Computed values

1. zinc-blende GaP (F4̄3m), gallium-site mercury, charge 0, spin 1/2, about Cs symmetry, nucleus: P with 3 Ga at 2.32 to 2.35 Å and 1 Hg at 2.48 Å, 4.05 Å from the atom with the most spin, mean of 2 alike: DD-PBE0 on HSE06 geometries (remark: probably depends on the cell's size; sensitive to the k-mesh; the isotropic part lacks core polarization) ³¹P Fermi contact hyperfine constant 7.88 MHz, anisotropic part of the ³¹P hyperfine tensor, (A∥ − a_iso)/2 20.2 MHz
2. 3C-SiC (F4̄3m), silicon-site silver, 3C polytype, charge -2, spin 1/2, about C3v symmetry, nucleus: Ag with 4 C at 2.15 to 2.16 Å, part of the defect, 2.16 Å from the atom with the most spin: HSE06 (remark: transition-metal guests' couplings missed their lab check; the orbital term is left out, and may be large) anisotropic ¹⁰⁷Ag hyperfine constant b (A∥ = a + 2b) -23.6 MHz
3. orthorhombic Ni₂Si (Pnma), argon interstitial migration, Ar on the Si site with that atom kicked out in the ground state, along the fastest diffusion direction, [010]: RPBE + harmonic transition-state theory on rescaled r2SCAN geometries and vibrations (remark: not checked against measurements; the whole cell distorts with the interstitial, so it may depend much on the cell's size; the small cell strains the interstitial, raising its energy; the small cell strains the saddle, raising its energy; one hop wasn't confirmed by a DFT saddle, so a barrier may be higher; a lower path may have been missed; most of the impurity would be trapped at vacancies, so a measured diffusivity would be lower; reaching this path from the most stable site may cost more) log10 diffusivity (m²/s, T = 100 °C) -17.3, log10 diffusivity (m²/s, T = 400 °C) -12.8, log10 diffusivity (m²/s, T = 800 °C) -10.7, activation energy for diffusion from the Arrhenius slope at 400 °C 0.74 eV, common logarithm of the diffusion frequency factor D₀ in m²/s at 400 °C -7.2
4. hexagonal La2O3 (P-3m1), Sb on La's site, net spin 0 μB at charge +2 and 1 μB at charge +1, in a metastable form at charge +1: DD-r2SCAN + one-dimensional multiphonon theory with HSE06 coupling (remark: one charge is never the lowest (negative U); one vibration describes it poorly; from an extrapolated curve; other routes probably dominate; depends on where the coupling is taken; such values missed their lab check badly, and real capture can be far faster) electron capture cross section by direct multiphonon emission at room temperature for the defect in charge state +2 7.2e-16 cm²